First-principles data

Q: What does DFT (PBE) give for BST50 (space group #6) (under uniaxial strain of +1.5% in the [100] direction) (remark: doubtful)?
A: The hole effective mass (harmonic mean over directions) is 1.262 mₑ.